Computed values

monoclinic La<sub>6</sub>Ge<sub>2</sub>BiTe<sub>3</sub> in C2/m / r2SCAN+rVV10 / principal EFG component V<sub>zz</sub> at the Ge site: 1.17 ×10²¹ V/m² / EFG asymmetry (Ge): 0.17 / size of the Ge NMR quadrupolar coupling C<sub>Q</sub>: 5.57 MHz / highest Ge NQR frequency: 0.926 MHz / principal EFG component V<sub>zz</sub> at the Bi site: 5.84 ×10²¹ V/m² / EFG asymmetry (Bi): 0.29
monoclinic Pd<sub>5</sub>Si in C2/m / r2SCAN / K<sub>0</sub>: 174 GPa
Bi3SCl7 in P3m1 / r2SCAN+SOC / VB spin splitting: 8 meV / CB spin splitting: 13 meV / linear spin-splitting coefficient of the conduction band: 0.33 eV Å
tetragonal Zr<sub>3</sub>Ag<sub>4</sub> in I4/mmm / r2SCAN / stiffness coefficient c<sub>11</sub>: 150 GPa / stiffness coefficient c<sub>12</sub>: 107 GPa / stiffness coefficient c<sub>13</sub>: 95.1 GPa / stiffness coefficient c<sub>33</sub>: 166 GPa / stiffness coefficient c<sub>44</sub>: 66.5 GPa / stiffness coefficient c<sub>66</sub>: 79.3 GPa
Ba3ScTi2O8 in P-3m1 / r2SCAN+U / ρ: 5.08 g/cc
K2MgCrF6 in I4/mmm / r2SCAN+U / average Bader volume of K: 18.0 Å3 / average Bader volume of Mg: 4.4 Å3 / average Bader volume of Cr: 10.1 Å3 / average Bader volume of F: 14.3 Å3
Na2Nb2SeS3 in P3m1 / r2SCAN shifted to the HSE06 gap / computed E<sub>onset</sub> − E<sub>g</sub>: 0.55 eV / optical absorption edge at 10 μm⁻¹ (direct transitions only): 1.76 eV / direct absorption coefficient at 589 nm: 32 per μm / limiting efficiency of a 0.5-micrometre-thick solar cell based on the direct absorption spectrum: 17.5 %
zincblende aluminum phosphide in F-43m / GW (G0W0@r2SCAN) / computed minimum direct energy gap: 4.49 eV / VBM quasiparticle weight Z: 0.77 / quasiparticle residue at the bottom of the conduction band: 0.80; vs measured: smallest direct gap = 3.56 eV (300 K)